{"compound": "SiH3CH2CHCH2* → SiH2CH2CHCH2* + H* on Co/Si-terminated CoSi2(110)", "method": "harmonic transition-state theory on rev-vdW-DF2", "remark": "this method missed its lab check on barriers; it probably has a faster way to split; the saddle is mainly another motion than the bond's breaking", "log10 k_fwd (s⁻¹) at 200 °C": 7.1, "log10 k_fwd (s⁻¹) at 300 °C": 8.1, "log10 k_fwd (s⁻¹) at 400 °C": 8.7, "base-10 logarithm of the per-site reverse rate constant in s⁻¹ at 300 °C and unit coverages": 1.5, "log10 of the reactive sticking probability at 300 °C": 0.0}